Simulation summary

Q: What does B3LYP-D4/C-PCM with no outer waters give for [Fe(C6H4O2)(H2O)4]⁺ in aqueous solution (octahedral, sextet, ligand bound by 2 phenolic O; ligand, in any protonation state: catecholate) (remark: a ligand is largely a radical, so the oxidation state is only formal)?
A: The bond length from Fe to the ligand's phenolic O is 2.037 Å, the shortest bond distance between iron and an aqua ligand is 2.131 Å and the largest Fe–Ow bond distance is 2.177 Å.